DFT results

bilayer of GaSe-type Ga2SSe (S-Ga-Ga-Se from the bottom) on SnS2 in AbC BccB stacking, stacking notation starts at the bottom, capitals mark anions, common in-plane lattice imposed on the layers by optB86b-vdW (remark: not checked against measurements; sensitive to the choice of valence shells) -> energy relative to AbC AbbA stacking 3.93 meV per unit cell, interlayer spacing between the facing atomic planes 3.058 Å